compound & case & method & remark & mean pre-modification ICOHP of the unbroken back bonds to Ga for a lifted surface N atom that binds 2 added H [eV] & mean ICOHP of unbroken N–Ga backbonds after surface modification (lifted surface N bound to 2 added H) [eV] \\
\hline
GaN(0001) with 75% of the surface Ga atoms terminated by OH and 25% by H$_2$O, after adsorption of 5.7 HCl/nm² & 1.05 nm² cell & r2SCAN+rVV10 & a rebuilt layer, which a real surface needn't reach; from a provisional projection; the polar slab has an unscreened field; the starting surface has a lower form & -5.64 & -4.57 \\